DFT results

| compound | space group | case | method | computed band gap [eV] |
|---|---|---|---|---|
| HfVS2Se2 | Pm | sheet, 2 layers | HISS | 0.00 |